We ran rev-vdW-DF2 on PH3 adsorbed on bare β-Mo2N(001) (coverage 0.69 per nm², intact) (remark: the same calculation in r2SCAN+rVV10 missed its lab check; the surface is metastable, as it has a lower form; at best metastable, as a reacted form is lower in r2SCAN+rVV10) and found that its adsorption energy (negative if bound) is -1.21 eV.

When trisilylamine adsorbed on amorphous Si3N4 with 4.3 NH2 and 4.3 NH per nm² (coverage 0.86 per nm², intact) is calculated with RPBE-D3//r2SCAN+rVV10 (remark: not checked against measurements; one small patch, and a learned potential made the glass; the surface is metastable, as it has a lower form), the adsorption energy (negative if bound) is -0.73 eV.